Simulation summary

We ran r2SCAN on r2SCAN+rVV10 geometries on a surface Ir atom (bonded to 9 Ir, and to Mo of the adsorbate; level with the adsorbate-free surface's top heavy atom) beside intact adsorbed MoOCl4 on bare Ir(111) (coverage 0.98 per nm²) (remark: partly dissociated, with a bond stretched by over 18%; at best metastable, as a reacted form is lower) and found that its atoms-in-molecules (AIM) charge on Ir in the ground state is -0.20 e and its final-state Bader charge of Ir, including the core-hole charge is -0.35 e.